DFT results

compound	space group	functional	remark	hole mass (harmonic mean over directions) [m_e]
monoclinic Ge2Si2Sn	Cm, #8	DFT (r2SCAN)	doubtful: the gap is so narrow that the bands may be inverted	0.119